First-principles data

- Mg2FeOF4 (space group Cmcm): PBE+U formation energy per atom -3.19 eV atom⁻¹